Crystal  Space group  measured  Functional  ρ<sub>calc</sub> [g/cc]  Energy relative to the most stable decomposition products [meV per atom]
lanthanum oxysulfate  I-42m, no. 121  La2O2(SO4) (C2/c): density = 5.58 g/cm³ (X-ray density)  r2SCAN+D4  5.08  87